Computed values

AlIn5P2As3Sb (Cm); PET-MAD-S 1.6 (machine-learned potential); shear modulus (VRH average) 27.96 GPa; polycrystalline Young's modulus (Hill) 72.18 GPa; highest zone-center phonon frequency of the computed cell 357.9 cm⁻¹; mixing enthalpy with respect to Cm In6P2As3Sb and Cm Al6P2As3Sb 13.43 meV atom⁻¹; Poisson's ratio (Voigt–Reuss–Hill average) 0.291; empirical-model Hv 4.222 GPa
ordered Cd0.8Hg0.2Se (Imm2); PET-OMat-S+D3(BJ) (machine-learned potential); shear modulus (VRH average) 13.64 GPa; polycrystalline Young's modulus (Hill) 37.45 GPa; highest zone-center phonon frequency of the computed cell 191.7 cm⁻¹; Poisson's ratio (Voigt–Reuss–Hill average) 0.373; longitudinal acoustic velocity (polycrystalline average) 3.349 km s⁻¹; aggregate shear-wave velocity VS 1.506 km s⁻¹
CoIrNi2Si4 (P2_1/m); PET-OMat-S (machine-learned potential); shear modulus (VRH average) 72.62 GPa; polycrystalline Young's modulus (Hill) 191.5 GPa; highest zone-center phonon frequency of the computed cell 426.4 cm⁻¹; Poisson's ratio (Voigt–Reuss–Hill average) 0.319; longitudinal acoustic velocity (polycrystalline average) 5.908 km s⁻¹; aggregate shear-wave velocity VS 3.048 km s⁻¹
Ti2CoAl3 (Pmm2); PET-OMat-S (machine-learned potential); shear modulus (VRH average) 60.07 GPa; polycrystalline Young's modulus (Hill) 154.5 GPa; Poisson's ratio (Voigt–Reuss–Hill average) 0.286
manganese (Mn) (Fm-3m); PET-OMat-S (machine-learned potential); shear modulus (VRH average) 60.37 GPa; polycrystalline Young's modulus (Hill) 142.9 GPa; C11 96.37 GPa; C12 64.55 GPa; C44 134.4 GPa; Poisson's ratio (Voigt–Reuss–Hill average) 0.183 [experimental value: Mn (A12, I-43m): Young's modulus 196.13 GPa; Mn (cubic): Poisson's ratio 0.24; Mn (α, I-43m): shear modulus 79.5 GPa]
zinc-blende InP (F-43m); DFT-PBEsol; shear modulus (VRH average) 31.92 GPa; polycrystalline Young's modulus (Hill) 82.47 GPa; C11 93.04 GPa; C12 52.42 GPa; C44 43.23 GPa; Poisson's ratio (Voigt–Reuss–Hill average) 0.292 [experimental value: shear modulus 36.5 GPa (zincblende, isotropic polycrystal average), Young's modulus 95 GPa (polycrystal), C11 102.2 GPa (zinc blende, 300 K), C12 57.6 GPa (single crystal, 298 K), C44 46 GPa (single crystal, 298 K), Poisson's ratio 0.36]
SrCdSbF (P4/nmm); RPBE; shear modulus (VRH average) 17.83 GPa; polycrystalline Young's modulus (Hill) 46.43 GPa; C11 83.73 GPa; C12 21.20 GPa; C13 25.86 GPa
PbSi2Ge3 (P3m1); PET-OMat-S (machine-learned potential); shear modulus (VRH average) 28.60 GPa; polycrystalline Young's modulus (Hill) 72.57 GPa; C11 91.16 GPa; C12 28.42 GPa; C13 33.74 GPa; C33 97.55 GPa
TiW4 (R-3m); EAM (force field); shear modulus (VRH average) 126.6 GPa; polycrystalline Young's modulus (Hill) 322.9 GPa; C11 422.0 GPa; C12 159.8 GPa; C13 143.6 GPa; C33 417.2 GPa
ScInAl2O6 (R3); SevenNet-0+D3(BJ) (machine-learned potential); shear modulus (VRH average) 90.97 GPa; polycrystalline Young's modulus (Hill) 233.5 GPa; highest zone-center phonon frequency of the computed cell 687.0 cm⁻¹; mixing enthalpy with respect to R3c ScAlO3 and R3c InAlO3 6.989 meV atom⁻¹; Poisson's ratio (Voigt–Reuss–Hill average) 0.283; longitudinal acoustic velocity (polycrystalline average) 7.681 km s⁻¹
Ti2Mo2CN (I-4m2); PET-OMat-S (machine-learned potential); shear modulus (VRH average) 81.13 GPa; polycrystalline Young's modulus (Hill) 213.4 GPa; C11 411.5 GPa; C12 115.2 GPa; C13 123.2 GPa; C33 237.9 GPa
Al2NP (R3m); DFT-PBEsol; shear modulus (VRH average) 45.03 GPa; polycrystalline Young's modulus (Hill) 119.0 GPa; C11 163.3 GPa; C12 71.86 GPa; C13 73.66 GPa; C33 253.8 GPa
MnFe2Co (Imma); MEAM (force field); shear modulus (VRH average) 70.79 GPa; polycrystalline Young's modulus (Hill) 188.4 GPa; highest zone-center phonon frequency of the computed cell 306.0 cm⁻¹; Poisson's ratio (Voigt–Reuss–Hill average) 0.331; longitudinal acoustic velocity (polycrystalline average) 5.894 km s⁻¹; aggregate shear-wave velocity VS 2.963 km s⁻¹
WMoSe2Te2 (Pm); PET-OMat-S+D3(BJ) (machine-learned potential); shear modulus (VRH average) 30.04 GPa; polycrystalline Young's modulus (Hill) 75.11 GPa; Poisson's ratio (Voigt–Reuss–Hill average) 0.250
In2GaAl3P6 (Cm); GFN1-xTB (tight binding); shear modulus (VRH average) 32.81 GPa; polycrystalline Young's modulus (Hill) 85.07 GPa; highest zone-center phonon frequency of the computed cell 376.1 cm⁻¹; mixing enthalpy with respect to R3m GaAlP2 and R3m InAlP2 -36.34 meV atom⁻¹
TaNb3N4O4 (Cm); MACE-MPA-0+D3(BJ) (machine-learned potential); shear modulus (VRH average) 54.21 GPa; polycrystalline Young's modulus (Hill) 148.8 GPa; highest zone-center phonon frequency of the computed cell 896.2 cm⁻¹; mixing enthalpy with respect to C2/m TaNO and C2/m NbNO -2.705 meV atom⁻¹; Poisson's ratio (Voigt–Reuss–Hill average) 0.373; longitudinal acoustic velocity (polycrystalline average) 6.795 km s⁻¹
ordered ZnS0.8Te0.2 (I-4m2); Stillinger-Weber (force field); shear modulus (VRH average) 26.65 GPa; polycrystalline Young's modulus (Hill) 72.64 GPa; C11 159.6 GPa; C12 62.05 GPa; C13 67.66 GPa; C33 99.40 GPa
CdMg2ZnS3Se (Cm); PET-OMAD-S (machine-learned potential); shear modulus (VRH average) 18.90 GPa; polycrystalline Young's modulus (Hill) 51.17 GPa; highest zone-center phonon frequency of the computed cell 338.4 cm⁻¹; mixing enthalpy with respect to R3m CdZn3S3Se and R3m CdMg3S3Se 4.866 meV atom⁻¹; Poisson's ratio (Voigt–Reuss–Hill average) 0.354; longitudinal acoustic velocity (polycrystalline average) 4.804 km s⁻¹
TiPtSi2 (Pmn2_1); PET-MAD-S 1.6 (machine-learned potential); shear modulus (VRH average) 57.38 GPa; polycrystalline Young's modulus (Hill) 153.5 GPa
ordered W0.5Mo0.5Si2 (Cmmm); PET-OMAD-S (machine-learned potential); shear modulus (VRH average) 164.1 GPa; polycrystalline Young's modulus (Hill) 390.3 GPa
luzonite-type In0.25Ga0.75P; PET-MAD-S 1.6+D3(BJ) (machine-learned potential); shear modulus (VRH average) 44.57 GPa; polycrystalline Young's modulus (Hill) 112.3 GPa; mixing enthalpy with respect to F-43m InP and F-43m GaP 23.05 meV atom⁻¹; Poisson's ratio (Voigt–Reuss–Hill average) 0.259; empirical-model Hv 6.731 GPa; longitudinal acoustic velocity (polycrystalline average) 5.597 km s⁻¹
Zn6SSe5 (Cm); PET-OMAD-S (machine-learned potential); shear modulus (VRH average) 28.95 GPa; polycrystalline Young's modulus (Hill) 75.44 GPa; Poisson's ratio (Voigt–Reuss–Hill average) 0.303; longitudinal acoustic velocity (polycrystalline average) 4.439 km s⁻¹; aggregate shear-wave velocity VS 2.360 km s⁻¹; Debye temperature from elastic wave velocities 281.0 K
OsRu3GeSn3 (P1); MACE-MPA-0 (machine-learned potential); shear modulus (VRH average) 74.47 GPa; polycrystalline Young's modulus (Hill) 192.2 GPa; highest zone-center phonon frequency of the computed cell 222.5 cm⁻¹; mixing enthalpy with respect to R3 Ru4GeSn3 and R3 Os4GeSn3 0.518 meV atom⁻¹; Poisson's ratio (Voigt–Reuss–Hill average) 0.290; longitudinal acoustic velocity (polycrystalline average) 4.688 km s⁻¹
In6As3Sb2P (P31m); r2SCAN+D3(BJ); shear modulus (VRH average) 25.05 GPa; polycrystalline Young's modulus (Hill) 64.93 GPa; highest zone-center phonon frequency of the computed cell 317.5 cm⁻¹; mixing enthalpy with respect to P3m1 In2AsSb and P3m1 In2AsP -4.147 meV atom⁻¹; Poisson's ratio (Voigt–Reuss–Hill average) 0.296; empirical-model Hv 3.783 GPa